We ran HSE06 on calcite-type InBO3 (R-3c) (remark: or more) and found that its HSE06 minimum direct CB1–CB2 splitting near the CBM is 3 eV.